Relaxed structures from a DFT study of Re on Hf's site in HfZrO4 (P-1)

They can include metastable forms and reference structures, such as a clean host or a free molecule. Learned potentials proposed many of the starting structures, and made any amorphous part.

A periodic cell (Hf23O96ReZr24, charge +2, atomic moments summing to 1 μB), relaxed in r2SCAN with forces of up to 0.12 eV/Å left:
144
Lattice="4.2063 -10.4216 -5.2528 -4.2767 -10.3946 5.2606 -6.9153 -0.0147 -10.4522" pbc="T T T"
Zr -3.639 -10.683 -14.17
O -2.459 -9.03 -13.041
O -4.315 -11.293 -12.261
O -4.244 -6.09 -12.285
Zr -0.943 -10.234 -11.958
Hf -3.165 -12.825 -11.551
Hf -3.155 -7.62 -11.543
O -4.881 -13.896 -11.27
O -4.854 -8.693 -11.272
O -6.699 -16.967 -10.55
O -6.723 -11.714 -10.572
O -1.596 -11.706 -10.58
O -6.692 -6.496 -10.577
O -6.715 -1.272 -10.573
O -2.068 -9.156 -10.375
O -7.125 -19.5 -10.261
O -3.917 -12.169 -9.656
O -3.895 -6.957 -9.665
O -4.107 -17.381 -9.617
Re -5.636 -18.482 -9.374
Hf -5.638 -13.237 -9.376
Hf -5.615 -8.031 -9.375
Hf -0.486 -8.037 -9.396
Hf -5.598 -2.823 -9.373
Zr -2.703 -5.432 -8.955
Zr -7.863 -15.86 -8.95
Zr -2.727 -15.809 -8.912
Zr -7.849 -10.647 -8.939
Zr -2.728 -10.65 -8.937
Zr -7.827 -5.432 -8.938
O -4.456 -14.745 -8.663
O -4.462 -9.549 -8.661
O 0.681 -9.546 -8.687
O -4.431 -4.326 -8.662
O -6.18 -17.062 -8.054
O -6.278 -11.784 -7.951
O -1.139 -11.79 -7.968
O -6.244 -6.572 -7.951
O -1.13 -6.574 -7.988
O -6.225 -1.351 -7.957
O -6.757 -14.294 -7.725
O -1.652 -14.287 -7.744
O -6.768 -9.054 -7.714
O -1.629 -9.065 -7.746
O -6.734 -3.852 -7.72
O 1.69 -11.308 -7.056
O -3.451 -16.504 -7.035
O -8.565 -11.275 -7.001
O -3.444 -11.295 -7.023
O -8.552 -6.105 -6.999
O -3.437 -6.088 -7.033
Zr -0.039 -10.201 -6.766
Zr -5.167 -15.389 -6.737
Zr -5.166 -10.196 -6.746
Zr -5.153 -4.983 -6.743
Hf -2.284 -18.019 -6.311
Hf -7.395 -12.814 -6.307
Hf -2.265 -12.806 -6.318
Hf -7.366 -7.602 -6.334
Hf -2.264 -7.604 -6.328
O -4.015 -19.099 -6.048
O -9.116 -13.87 -6.012
O -3.986 -13.89 -6.031
O -4.002 -8.664 -6.034
O 1.184 -8.705 -6.044
O -3.963 -3.462 -6.043
O -9.151 -8.635 -5.917
O -5.861 -16.896 -5.362
O -0.699 -11.698 -5.351
O -0.69 -6.496 -5.363
O -0.714 -16.904 -5.347
O -5.829 -11.689 -5.329
O -5.918 -6.491 -5.306
O -6.315 -14.328 -5.101
O -1.182 -14.345 -5.128
O -6.329 -9.128 -5.098
O -1.164 -9.135 -5.129
O -6.273 -3.924 -5.102
O -1.154 -3.931 -5.13
O 2.128 -6.947 -4.464
O -3.05 -17.36 -4.428
O -3.022 -12.156 -4.424
O 2.107 -12.171 -4.437
O -8.174 -12.101 -4.418
O -3.022 -6.941 -4.431
O -2.998 -1.729 -4.444
Hf 0.381 -13.24 -4.15
Hf 0.404 -8.028 -4.161
Hf -4.732 -13.239 -4.13
Hf -4.725 -8.023 -4.126
Hf -4.699 -2.821 -4.132
Zr -1.844 -15.842 -3.718
Zr -6.903 -10.655 -3.712
Zr -1.829 -10.635 -3.715
Zr -1.808 -5.435 -3.717
O -8.77 -9.443 -3.457
O -3.576 -14.749 -3.427
O 1.566 -14.75 -3.439
O -3.567 -9.535 -3.427
O 1.589 -9.53 -3.441
O -3.536 -4.328 -3.427
O -0.261 -16.975 -2.731
O -5.38 -11.765 -2.726
O -0.239 -11.768 -2.739
O -5.362 -6.567 -2.717
O -0.21 -6.564 -2.743
O -0.758 -19.473 -2.463
O -5.883 -14.25 -2.481
O -0.745 -14.263 -2.507
O -5.881 -9.059 -2.485
O -0.724 -9.056 -2.506
O -0.694 -3.855 -2.507
O -2.571 -16.493 -1.796
O -7.7 -11.258 -1.814
O -2.549 -11.286 -1.794
O -2.525 -6.086 -1.798
Zr -4.306 -15.387 -1.507
Zr 0.845 -15.403 -1.535
Zr -4.269 -10.18 -1.498
Zr 0.845 -10.193 -1.527
Zr -4.252 -4.991 -1.507
Zr 0.889 -4.987 -1.539
Hf -1.414 -17.983 -1.095
Hf -6.52 -12.787 -1.069
Hf -1.382 -12.802 -1.094
Hf -1.356 -7.591 -1.091
Hf -1.354 -2.401 -1.094
O -3.1 -13.876 -0.798
O -3.072 -8.673 -0.786
O -3.064 -3.471 -0.797
O -4.946 -11.683 -0.101
O -0.282 -14.362 0.101
O -5.397 -9.121 0.146
O -0.261 -9.132 0.111
O -0.241 -3.921 0.107
O -2.132 -12.144 0.815
O -2.103 -6.937 0.812
Hf -3.851 -13.224 1.095
Hf -3.825 -8.008 1.107
Zr -6.073 -10.621 1.545
O -2.666 -14.74 1.801
O -2.643 -9.501 1.846
O -4.473 -11.755 2.52
Zr -3.395 -10.219 3.71

A periodic cell (Hf23O96ReZr24, charge -3), relaxed in r2SCAN:
144
Lattice="4.2063 -10.4216 -5.2528 -4.2767 -10.3946 5.2606 -6.9153 -0.0147 -10.4522" pbc="T T T"
Zr -3.544 -10.608 -14.147
O -2.675 -9.235 -12.765
O -4.393 -11.378 -12.273
O -4.373 -6.16 -12.285
Zr -0.944 -10.147 -12.007
Hf -3.155 -12.808 -11.56
Hf -3.134 -7.632 -11.573
O -4.861 -13.914 -11.248
O -4.886 -8.698 -11.236
O -4.817 -3.559 -11.221
O -6.698 -16.874 -10.58
O -6.735 -11.708 -10.566
O -1.602 -11.7 -10.581
O -6.717 -6.503 -10.573
O -6.663 -1.313 -10.54
O -2.017 -9.124 -10.294
Re -5.583 -18.599 -9.955
O -3.914 -12.157 -9.656
O -3.902 -6.943 -9.662
Hf -5.632 -13.246 -9.367
Hf -5.618 -8.039 -9.354
Hf -0.462 -8.034 -9.368
Hf -5.602 -2.835 -9.362
Zr -2.753 -15.897 -8.962
Zr -2.703 -5.445 -8.953
Zr -7.823 -15.905 -8.903
Zr -7.862 -10.651 -8.889
Zr -2.699 -10.645 -8.947
Zr -7.825 -5.446 -8.929
O -4.474 -14.772 -8.669
O 0.697 -9.55 -8.674
O -4.398 -9.522 -8.653
O -4.419 -4.336 -8.641
O -6.246 -11.769 -7.97
O -1.124 -11.78 -7.974
O -6.245 -6.557 -7.969
O -1.106 -6.561 -7.971
O -6.344 -16.993 -7.896
O -6.216 -1.396 -7.93
O -6.766 -14.267 -7.72
O -1.634 -14.267 -7.74
O -6.686 -9.069 -7.725
O -1.594 -9.059 -7.715
O -6.74 -3.867 -7.714
O -8.648 -11.486 -7.136
O 1.682 -11.302 -7.052
O -3.44 -16.488 -7.01
O -3.426 -11.299 -7.037
O -8.568 -6.103 -7.039
O -3.41 -6.089 -7.027
Zr -5.204 -15.445 -6.755
Zr -0.018 -10.181 -6.752
Zr -5.143 -10.173 -6.733
Zr -5.164 -5.01 -6.74
Hf -2.281 -18.005 -6.319
Hf -7.417 -12.811 -6.322
Hf -2.278 -12.816 -6.326
Hf -2.224 -7.588 -6.321
Hf -7.474 -7.638 -6.238
O 1.133 -8.64 -6.079
O -3.985 -19.075 -5.992
O -4.001 -13.882 -6.045
O -3.899 -8.684 -6.031
O -3.958 -3.471 -6.042
O -8.496 -9.342 -5.803
O -0.714 -16.891 -5.355
O -5.862 -11.695 -5.37
O -0.708 -11.689 -5.357
O -0.668 -6.465 -5.356
O -5.839 -16.907 -5.311
O -5.791 -6.507 -5.347
O -6.307 -14.359 -5.099
O -1.169 -14.327 -5.122
O -6.133 -9.136 -5.07
O -1.148 -9.124 -5.103
O -6.273 -3.943 -5.105
O -1.135 -3.913 -5.119
O 2.108 -12.12 -4.459
O 2.121 -6.918 -4.473
O -3.026 -17.342 -4.413
O -8.172 -12.151 -4.429
O -3.043 -12.132 -4.444
O -8.076 -7.018 -4.368
O -2.979 -6.921 -4.434
O -2.999 -1.727 -4.447
Hf 0.42 -13.207 -4.162
Hf 0.437 -8.024 -4.16
Hf -4.772 -13.204 -4.149
Hf -4.694 -8.004 -4.128
Hf -4.708 -2.816 -4.146
Zr -7.071 -10.552 -3.754
Zr -1.843 -15.828 -3.708
Zr -1.825 -10.632 -3.716
Zr -1.79 -5.416 -3.715
O -3.571 -14.707 -3.43
O 1.579 -14.71 -3.438
O -8.766 -9.493 -3.364
O -3.524 -9.499 -3.403
O 1.56 -9.528 -3.421
O -3.528 -4.317 -3.43
O -0.249 -16.949 -2.751
O -5.399 -11.735 -2.752
O -0.255 -11.764 -2.743
O -0.231 -6.572 -2.747
O -5.338 -6.547 -2.717
O -0.781 -19.46 -2.543
O -5.876 -14.238 -2.48
O -0.741 -14.246 -2.505
O -0.743 -9.062 -2.486
O -5.855 -9.032 -2.473
O -0.711 -3.861 -2.491
O -2.557 -16.473 -1.806
O -7.696 -11.263 -1.808
O -2.574 -11.309 -1.832
O -2.541 -6.095 -1.806
Zr -4.276 -15.373 -1.508
Zr 0.839 -15.374 -1.531
Zr -4.301 -10.186 -1.524
Zr 0.857 -10.184 -1.52
Zr -4.257 -4.971 -1.511
Zr 0.879 -4.988 -1.531
Hf -1.33 -18.013 -1.087
Hf -6.533 -12.758 -1.092
Hf -1.381 -12.783 -1.089
Hf -1.365 -7.601 -1.079
Hf -1.32 -2.354 -1.079
O -3.086 -13.876 -0.785
O -3.062 -8.712 -0.75
O -3.048 -3.459 -0.802
O -4.953 -11.677 -0.115
O -0.588 -19.555 0.106
O -0.292 -14.331 0.118
O -5.393 -9.121 0.132
O -0.285 -9.125 0.13
O -0.254 -3.923 0.118
O -2.183 -12.066 0.744
O -2.135 -6.902 0.788
Hf -3.842 -13.212 1.119
Hf -3.825 -8.023 1.133
Zr -6.042 -10.621 1.558
O -2.651 -14.692 1.837
O -2.57 -9.391 1.955
O -4.517 -11.775 2.517
Zr -3.322 -10.068 3.891

A periodic cell (Hf23O96ReZr24, charge -3), relaxed in r2SCAN:
144
Lattice="4.2063 -10.4216 -5.2528 -4.2767 -10.3946 5.2606 -6.9153 -0.0147 -10.4522" pbc="T T T"
Zr -3.516 -10.585 -14.179
O -2.617 -9.168 -12.832
O -4.345 -11.32 -12.265
O -4.381 -6.152 -12.264
Zr -0.943 -10.15 -11.999
Hf -3.16 -12.796 -11.555
Hf -3.121 -7.615 -11.556
O -4.901 -13.837 -11.264
O -4.879 -8.681 -11.247
O -6.69 -16.919 -10.573
O -6.725 -11.695 -10.563
O -1.601 -11.689 -10.574
O -6.721 -6.5 -10.581
O -6.674 -1.329 -10.543
O -2.032 -9.125 -10.301
Re -5.456 -18.695 -9.952
O -3.908 -12.157 -9.633
O -3.89 -6.953 -9.647
Hf -5.633 -13.241 -9.352
Hf -5.626 -8.013 -9.355
Hf -0.468 -8.027 -9.358
Hf -5.598 -2.818 -9.361
Zr -7.806 -15.918 -8.894
Zr -2.747 -15.895 -8.947
Zr -7.856 -10.633 -8.942
Zr -2.713 -10.637 -8.93
Zr -7.808 -5.435 -8.905
Zr -2.705 -5.44 -8.931
O -4.484 -14.776 -8.672
O 0.676 -9.572 -8.684
O -4.424 -4.343 -8.664
O -4.443 -9.526 -8.648
O -6.248 -11.769 -7.952
O -1.135 -11.776 -7.965
O -6.203 -6.521 -8.015
O -1.109 -6.569 -7.941
O -6.202 -1.361 -7.939
O -6.34 -16.909 -7.804
O -1.635 -14.256 -7.726
O -6.775 -14.24 -7.71
O -6.771 -9.061 -7.714
O -1.611 -9.056 -7.706
O -6.727 -3.824 -7.721
O -3.418 -16.451 -6.967
O -3.434 -11.275 -7.011
O 1.694 -11.296 -7.04
O -8.525 -11.229 -6.979
O -3.414 -6.084 -7.008
O -8.433 -5.923 -6.909
O -9.5 -8.308 -6.787
Zr -5.204 -15.435 -6.739
Zr -5.187 -10.169 -6.739
Zr -0.022 -10.191 -6.749
Zr -5.19 -5.021 -6.737
Hf -2.276 -18.001 -6.307
Hf -7.395 -12.793 -6.303
Hf -2.28 -12.801 -6.311
Hf -2.248 -7.594 -6.298
Hf -7.597 -7.678 -6.19
O 1.135 -8.644 -6.076
O -3.998 -19.057 -5.998
O -9.123 -13.864 -6.023
O -4.002 -13.849 -6.031
O -3.952 -8.679 -6.02
O -3.963 -3.477 -6.034
O -5.824 -16.894 -5.266
O -0.704 -16.892 -5.33
O -5.835 -11.688 -5.34
O -0.702 -11.685 -5.341
O -5.782 -6.491 -5.331
O -0.683 -6.478 -5.34
O -6.317 -14.342 -5.096
O -1.175 -14.328 -5.109
O -6.267 -9.142 -5.103
O -1.155 -9.133 -5.098
O -6.287 -3.931 -5.102
O -1.141 -3.932 -5.113
O 2.137 -6.946 -4.462
O -3.018 -17.359 -4.387
O -8.139 -12.174 -4.387
O -3.022 -12.146 -4.399
O 2.122 -12.135 -4.427
O -2.998 -6.947 -4.399
O -2.996 -1.75 -4.421
O -8.035 -7.057 -4.267
Hf 0.431 -8.021 -4.155
Hf -4.757 -13.21 -4.132
Hf 0.42 -13.214 -4.139
Hf -4.745 -8.008 -4.138
Hf -4.72 -2.823 -4.138
Zr -1.836 -15.829 -3.697
Zr -7.015 -10.598 -3.692
Zr -1.825 -10.627 -3.693
Zr -1.807 -5.424 -3.7
O 1.559 -14.752 -3.442
O -3.581 -14.726 -3.424
O -8.701 -9.52 -3.37
O -3.552 -9.532 -3.418
O 1.58 -9.528 -3.446
O -3.54 -4.325 -3.418
O -0.273 -16.944 -2.733
O -0.244 -11.763 -2.73
O -5.381 -11.749 -2.712
O -5.328 -6.551 -2.695
O -0.238 -6.571 -2.74
O -0.829 -19.462 -2.565
O -5.882 -14.242 -2.471
O -0.738 -14.246 -2.486
O -0.729 -9.051 -2.488
O -5.852 -9.034 -2.478
O -0.713 -3.859 -2.492
O -2.571 -16.468 -1.782
O -7.681 -11.26 -1.755
O -2.535 -11.27 -1.754
O -2.517 -6.05 -1.761
Zr -4.291 -15.382 -1.498
Zr 0.866 -15.393 -1.5
Zr -4.282 -10.169 -1.496
Zr 0.88 -10.178 -1.53
Zr -4.267 -4.97 -1.492
Zr 0.878 -4.987 -1.531
Hf -1.351 -18.002 -1.092
Hf -6.528 -12.777 -1.061
Hf -1.367 -12.806 -1.069
Hf -1.366 -7.592 -1.078
Hf -1.331 -2.373 -1.06
O -3.103 -13.857 -0.796
O -3.108 -8.612 -0.818
O -3.061 -3.45 -0.786
O -4.94 -11.684 -0.088
O -0.465 -19.57 0.007
O -0.272 -14.361 0.126
O -5.408 -9.122 0.119
O -0.281 -9.123 0.119
O -0.247 -3.935 0.126
O -2.079 -12.23 0.857
O -2.085 -6.971 0.873
Hf -3.832 -13.239 1.124
Hf -3.807 -8.038 1.155
Zr -6.053 -10.621 1.546
O -2.763 -9.718 1.608
O -2.681 -14.76 1.814
O -4.5 -11.786 2.539
Zr -3.378 -10.164 3.716

A periodic cell (Hf11O48ReZr12, charge -3), relaxed in r2SCAN with forces of up to 0.41 eV/Å left:
72
Lattice="-6.0065 5.1987 -5.2178 -6.0416 -5.2094 -5.2139 -3.3502 0.0228 10.493" pbc="T T T"
O -8.51 -0.816 -7.006
Zr -10.255 0.262 -6.754
Hf -7.377 -2.389 -6.339
Hf -7.319 2.824 -6.289
O -9.048 1.757 -6.014
O -10.95 -1.236 -5.311
O -6.739 -4.035 -5.234
O -6.244 1.209 -5.103
O -11.371 1.305 -5.076
O -8.144 -1.717 -4.431
O -8.049 3.458 -4.386
Hf -9.831 -2.804 -4.138
Hf -9.754 2.388 -4.106
Zr -6.857 -0.314 -3.682
Zr -12.071 -0.197 -3.655
O -8.589 0.871 -3.402
O -10.467 -1.354 -2.711
O -5.262 3.864 -2.7
O -5.857 -3.801 -2.459
O -5.404 -1.208 -2.526
O -10.888 1.365 -2.491
O -5.836 1.417 -2.49
O -7.723 -0.944 -1.782
O -2.5 -0.854 -1.763
O -12.753 -0.851 -1.729
O -7.594 4.354 -1.747
Zr -9.353 0.224 -1.505
Zr -4.258 0.208 -1.51
Hf -6.429 -2.358 -1.052
Hf -6.44 2.844 -1.068
O -3.155 1.856 -0.874
O -8.186 -3.442 -0.781
O -8.16 1.748 -0.776
O -10.044 -1.275 -0.089
O -4.86 -1.265 -0.02
O -10.46 1.28 0.147
O -5.386 1.277 0.138
O -12.314 -1.81 0.889
O -7.218 -1.723 0.86
O -7.178 3.437 0.872
Hf -8.961 -2.834 1.112
Hf -8.917 2.396 1.145
Zr -0.795 -0.145 1.526
Zr -11.172 -0.203 1.552
Zr -6.01 -0.214 1.567
O -7.8 -4.352 1.761
O -12.898 0.775 1.793
O -7.757 0.866 1.832
O -2.649 0.902 1.815
O -9.548 -1.347 2.53
O -4.398 -1.343 2.542
O -9.59 3.828 2.558
O -10.106 -3.812 2.702
O -4.942 1.379 2.745
O -10.046 1.352 2.785
O -6.673 -0.773 3.507
Zr -3.323 0.256 3.726
Zr -8.523 -4.877 3.847
Zr -8.476 0.196 3.77
O -7.147 -3.391 4.121
Hf -5.521 -2.349 4.186
Hf -5.58 2.83 4.165
O -7.305 1.769 4.441
O -9.136 -1.336 5.14
O -3.925 -1.252 5.167
O -9.09 3.864 5.174
O -4.486 1.264 5.337
Re -8.197 -3.274 5.91
O -6.288 -1.857 6.077
Hf -8.043 2.404 6.363
Zr -5.193 -0.294 6.762
O -6.91 0.826 7.026

A periodic cell (Hf11O48ReZr12, charge -2, atomic moments summing to 1 μB), relaxed in r2SCAN with forces of up to 0.11 eV/Å left:
72
Lattice="-6.0065 5.1987 -5.2178 -6.0416 -5.2094 -5.2139 -3.3502 0.0228 10.493" pbc="T T T"
O -8.551 -0.851 -7.023
Zr -10.269 0.278 -6.741
Hf -7.376 -2.384 -6.315
Hf -7.342 2.836 -6.275
O -9.056 1.765 -5.984
O -10.958 -1.251 -5.319
O -6.499 -3.931 -5.184
O -6.263 1.279 -5.091
O -11.358 1.312 -5.013
O -8.162 -1.713 -4.443
O -8.072 3.484 -4.38
Hf -9.849 -2.809 -4.144
Hf -9.767 2.387 -4.077
Zr -6.864 -0.315 -3.676
Zr -12.064 -0.203 -3.661
O -8.614 0.867 -3.381
O -10.479 -1.355 -2.708
O -5.313 3.832 -2.711
O -5.322 -1.375 -2.641
O -5.84 1.35 -2.474
O -10.931 1.36 -2.432
O -5.989 -3.986 -2.291
O -7.664 -0.933 -1.779
O -2.489 -0.843 -1.762
O -7.672 4.29 -1.782
O -12.781 -0.864 -1.746
Zr -9.356 0.219 -1.484
Zr -4.266 0.194 -1.509
Zr -14.535 0.255 -1.434
Hf -6.458 2.832 -1.075
Hf -6.453 -2.409 -1.038
O -8.169 1.727 -0.759
O -3.111 1.791 -0.848
O -8.213 -3.459 -0.75
O -10.051 -1.268 -0.088
O -4.895 -1.266 -0.049
O -5.39 1.28 0.139
O -10.49 1.298 0.162
O -7.24 -1.724 0.849
O -7.209 3.477 0.839
O -12.352 -1.766 0.865
Hf -8.975 -2.801 1.129
Hf -8.931 2.403 1.135
Zr -0.837 -0.14 1.535
Zr -11.233 -0.172 1.571
Zr -6.032 -0.22 1.556
O -7.79 -4.315 1.826
O -12.921 0.886 1.834
O -7.758 0.894 1.832
O -2.65 0.903 1.812
O -9.585 -1.333 2.531
O -4.449 -1.35 2.547
O -9.542 3.867 2.558
O -10.099 -3.816 2.743
O -10.064 1.392 2.787
O -4.954 1.368 2.754
O -6.753 -0.855 3.476
Zr -3.343 0.245 3.725
Zr -8.5 0.249 3.75
Hf -5.567 -2.363 4.197
Hf -5.579 2.833 4.171
O -7.272 -3.468 4.367
O -7.303 1.771 4.45
O -9.154 -1.204 5.121
O -3.982 -1.262 5.151
O -9.105 3.947 5.177
O -4.496 1.287 5.356
Re -8.085 -2.789 6.137
O -6.295 -1.733 6.1
Hf -8.05 2.4 6.372
Zr -5.156 -0.223 6.78
O -6.905 0.861 7.048

A periodic cell (Hf11O48ReZr12, charge +3), relaxed in HSE06 with forces of up to 0.14 eV/Å left:
72
Lattice="-6.0065 5.1987 -5.2178 -6.0416 -5.2094 -5.2139 -3.3502 0.0228 10.493" pbc="T T T"
O -8.569 -0.853 -7.092
Zr -10.292 0.173 -6.669
Hf -7.386 -2.333 -6.325
Hf -7.359 2.788 -6.311
O -9.081 1.69 -6.035
O -10.922 -1.281 -5.302
O -11.402 1.246 -5.089
O -6.239 1.255 -5.118
O -6.132 -3.835 -4.953
O -8.121 -1.683 -4.468
O -8.113 3.47 -4.427
Hf -9.817 -2.813 -4.083
Hf -9.823 2.385 -4.139
Zr -12.057 -0.232 -3.657
Zr -6.938 -0.202 -3.729
O -8.627 0.875 -3.411
O -5.244 -1.538 -2.922
O -10.471 -1.345 -2.683
O -5.33 3.852 -2.703
O -5.755 -3.83 -2.531
O -5.779 1.299 -2.478
O -10.93 1.351 -2.467
O -7.565 -0.883 -1.833
O -2.529 -0.909 -1.842
O -7.65 4.303 -1.787
O -12.772 -0.848 -1.741
Zr -14.489 0.173 -1.473
Zr -9.338 0.213 -1.508
Zr -4.181 0.255 -1.484
Hf -6.459 2.788 -1.052
Hf -6.504 -2.416 -1.029
O -8.19 1.72 -0.76
O -2.992 1.701 -0.766
O -8.183 -3.508 -0.731
O -4.913 -1.271 -0.166
O -9.997 -1.254 -0.066
O -10.538 1.285 0.142
O -5.332 1.289 0.154
O -12.359 -1.655 0.847
O -7.205 -1.72 0.83
O -7.221 3.496 0.824
Hf -8.928 2.392 1.129
Hf -8.911 -2.814 1.152
Zr -11.078 -0.225 1.528
Zr -6.022 -0.199 1.542
Zr -0.938 -0.262 1.571
O -12.978 1.053 1.759
O -7.732 -4.285 1.915
O -7.739 0.892 1.858
O -2.579 0.913 1.865
O -9.593 -1.334 2.538
O -4.453 -1.344 2.504
O -9.548 3.882 2.549
O -10.081 -3.872 2.829
O -4.906 1.348 2.776
O -10.066 1.353 2.753
O -6.749 -0.874 3.467
Zr -8.434 0.244 3.746
Zr -3.36 0.224 3.741
Hf -5.566 -2.395 4.113
Hf -5.547 2.829 4.181
O -7.276 1.762 4.474
O -7.395 -3.376 4.571
O -9.078 -1.327 5.167
O -4.151 -1.264 5.176
O -9.161 3.981 5.171
O -4.454 1.305 5.408
O -6.559 -1.801 6.112
Re -8.042 -2.834 6.371
Hf -8.021 2.414 6.357
Zr -5.115 -0.146 6.835
O -6.834 0.896 7.079

A periodic cell (Hf11O48ReZr12, charge +2, net moment 1 μB), relaxed in HSE06 with forces of up to 0.22 eV/Å left:
72
Lattice="-6.0065 5.1987 -5.2178 -6.0416 -5.2094 -5.2139 -3.3502 0.0228 10.493" pbc="T T T"
O -8.562 -0.864 -7.078
Zr -10.274 0.189 -6.685
Hf -7.376 -2.358 -6.315
Hf -7.35 2.792 -6.309
O -9.068 1.697 -6.023
O -10.921 -1.281 -5.311
O -6.232 1.249 -5.112
O -11.39 1.253 -5.096
O -6.158 -3.867 -5.012
O -8.12 -1.695 -4.453
O -8.1 3.471 -4.421
Hf -9.82 -2.817 -4.098
Hf -9.807 2.378 -4.125
Zr -12.051 -0.226 -3.662
Zr -6.9 -0.237 -3.718
O -8.615 0.873 -3.401
O -5.229 -1.449 -2.849
O -10.471 -1.342 -2.69
O -5.327 3.864 -2.715
O -5.756 -3.812 -2.557
O -5.782 1.317 -2.482
O -10.933 1.354 -2.457
O -12.779 -0.86 -1.756
O -7.582 -0.88 -1.821
O -2.51 -0.895 -1.826
O -7.635 4.318 -1.792
Zr -14.5 0.187 -1.476
Zr -9.336 0.221 -1.51
Zr -4.197 0.232 -1.503
Hf -6.47 -2.395 -1.059
Hf -6.451 2.8 -1.062
O -8.18 1.727 -0.762
O -3.001 1.697 -0.766
O -8.166 -3.498 -0.746
O -10.006 -1.255 -0.073
O -4.9 -1.271 -0.137
O -5.34 1.28 0.145
O -10.514 1.284 0.151
O -12.363 -1.65 0.836
O -7.205 -1.71 0.814
O -7.215 3.503 0.819
Hf -8.911 -2.812 1.138
Hf -8.916 2.391 1.131
Zr -11.096 -0.221 1.535
Zr -6.017 -0.209 1.543
Zr -0.922 -0.242 1.548
O -12.957 1.017 1.81
O -7.722 -4.274 1.912
O -7.731 0.895 1.861
O -2.584 0.907 1.855
O -9.589 -1.333 2.533
O -4.446 -1.343 2.513
O -9.551 3.878 2.539
O -10.071 -3.866 2.813
O -10.057 1.352 2.763
O -4.904 1.351 2.77
O -6.756 -0.891 3.454
Zr -3.346 0.232 3.736
Zr -8.441 0.234 3.75
Hf -5.565 -2.386 4.143
Hf -5.548 2.832 4.175
O -7.267 1.745 4.478
O -7.358 -3.416 4.59
O -9.096 -1.318 5.167
O -4.118 -1.263 5.167
O -9.149 3.969 5.16
O -4.448 1.298 5.397
O -6.523 -1.732 6.107
Re -8.026 -2.842 6.357
Hf -8.021 2.413 6.358
Zr -5.138 -0.169 6.818
O -6.813 0.939 7.097

A periodic cell (Hf11O48ReZr12, charge +1, net moment 2 μB), relaxed in HSE06 with forces of up to 0.18 eV/Å left:
72
Lattice="-6.0065 5.1987 -5.2178 -6.0416 -5.2094 -5.2139 -3.3502 0.0228 10.493" pbc="T T T"
O -8.555 -0.869 -7.045
Zr -10.256 0.224 -6.734
Hf -7.373 -2.387 -6.309
Hf -7.348 2.794 -6.307
O -9.065 1.712 -6.004
O -10.922 -1.269 -5.322
O -6.224 -3.903 -5.062
O -6.244 1.233 -5.106
O -11.394 1.264 -5.108
O -8.109 -1.713 -4.432
O -8.095 3.467 -4.409
Hf -9.83 -2.813 -4.11
Hf -9.812 2.378 -4.117
Zr -12.052 -0.22 -3.672
Zr -6.909 -0.238 -3.694
O -8.627 0.872 -3.389
O -5.284 -1.409 -2.77
O -10.477 -1.339 -2.697
O -5.332 3.865 -2.725
O -5.774 -3.792 -2.588
O -5.798 1.329 -2.478
O -10.949 1.352 -2.455
O -12.787 -0.867 -1.762
O -7.619 -0.875 -1.799
O -2.511 -0.885 -1.807
O -7.627 4.338 -1.79
Zr -14.508 0.199 -1.467
Zr -9.354 0.224 -1.492
Zr -4.221 0.218 -1.504
Hf -6.465 -2.383 -1.063
Hf -6.448 2.816 -1.066
O -8.176 -3.483 -0.759
O -8.179 1.735 -0.766
O -3.028 1.715 -0.787
O -10.028 -1.255 -0.073
O -4.9 -1.268 -0.108
O -5.353 1.277 0.142
O -10.5 1.283 0.155
O -12.358 -1.701 0.849
O -7.217 -1.708 0.819
O -7.213 3.502 0.822
Hf -8.935 -2.805 1.132
Hf -8.918 2.39 1.13
Zr -6.017 -0.215 1.547
Zr -0.909 -0.232 1.525
Zr -11.164 -0.196 1.551
O -2.601 0.894 1.836
O -12.903 0.961 1.84
O -7.735 -4.277 1.901
O -7.729 0.892 1.862
O -9.596 -1.334 2.549
O -4.449 -1.344 2.525
O -9.561 3.874 2.536
O -10.079 -3.866 2.794
O -10.046 1.353 2.772
O -4.912 1.351 2.766
O -6.765 -0.897 3.455
Zr -8.458 0.228 3.749
Zr -3.345 0.234 3.734
Hf -5.574 -2.389 4.173
Hf -5.557 2.829 4.175
O -7.279 1.737 4.471
O -7.334 -3.463 4.589
O -9.083 -1.322 5.195
O -4.083 -1.264 5.155
O -9.14 3.95 5.155
O -4.459 1.284 5.388
O -6.449 -1.756 6.114
Re -8.066 -2.81 6.327
Hf -8.031 2.403 6.359
Zr -5.153 -0.201 6.8
O -6.842 0.903 7.087
